Calculations on ZrNiAl (P-62m) with PBEsol yield a net spin moment of 0.00 μB/atom.
With r2SCAN, we obtain for monoclinic GaRbO2 (No. 15) a net spin moment of 0.00 μB/atom.
Calculations on orthorhombic Na3CaS2O8F (No. 23) with PBEsol yield a net spin moment of 0.00 μB/atom.
Calculations on SbTeBr (P3m1) with vdW-DF3-opt2 yield a net spin moment of 0.00 μB/atom.
Calculations on CsMgI3 (Pm-3m) with r2SCAN yield a net spin moment of 0.00 μB/atom.
Calculations on orthorhombic Na4SiO4 (No. 63) with r2SCAN yield a net spin moment of 0.00 μB/atom.
With r2SCAN, we obtain for NiPdZn2 (Fm-3m) a net spin moment of 0.00 μB/atom.
With r2SCAN, we obtain for tetragonal PbPt2Li4Si (No. 122) a net spin moment of 0.00 μB/atom.
Calculations on monoclinic ordered Ga0.5Al0.5Cl3 (No. 8) with r2SCAN+D4 yield a net spin moment of 0.00 μB/atom.
With r2SCAN, we obtain for orthorhombic CsIO4 (No. 62) a net spin moment of 0.00 μB/atom.
With r2SCAN+U, we obtain for orthorhombic CoCu2O3 (No. 59) a net spin moment of 0.00 μB/atom.
Calculations on cubic ordered Sr0.5Ca1.5Sn (No. 224) with r2SCAN yield a net spin moment of 0.00 μB/atom.